Computed values

Crystal & Case & Theory & Remark & Result \\
\hline
Ru on the Ni site at the (011) twin boundary in MnP-type NiSi & one solute per 0.66 nm² of boundary area & DFT-PBEsol & not checked against measurements & Rice-Wang ΔW_sep per solute, most favorable free-surface site on either side of the fracture (< 0 embrittling) 0.14 eV \\
AlClI* dissociation to AlI* + Cl* on the (110) face of Al-terminated D0₂₃ (ZrAl3-type) ZrAl₃ & - & harmonic transition-state theory on rev-vdW-DF2 & this method missed its lab check on barriers & log10 of the forward rate constant in s⁻¹ at 200 °C 9.1; log10 of the forward rate constant in s⁻¹ at 300 °C 9.7; log10 of the forward rate constant in s⁻¹ at 400 °C 10.1; base-10 logarithm of the per-site reverse rate constant in s⁻¹ at 300 °C and unit coverages 11.0 \\